Calculated properties

aluminum nitride, (Sc_Al–B_Al) defect complex, charge state 0
functional: DFT (r2SCAN)
remark: such values missed their lab check, which had only other elements
ΔEB(Al 2p) relative to the perfect crystal (initial state, mean of 2 atoms 2.6 Å from the defect centre): 0.04 eV
initial-state Al 2p core-level shift ΔEB with respect to the perfect crystal for the atom at 3.4 Å from the defect centre: 0.06 eV
average initial-state Al 2p core-level shift (CLS, binding-energy scale) from pristine bulk for 2 atoms in the shell 4.0 Å from the defect center, lower in value of the shell's 2 environments: 0.04 eV
Al 2p BE(defective) − BE(pristine), initial state only, single atom, higher-valued of 2 kinds of site at 4.0 Å from the defect centre: 0.09 eV
initial-state Al 2p core-level shift ΔEB with respect to the perfect crystal for the atom at 5.2 Å from the defect centre: 0.21 eV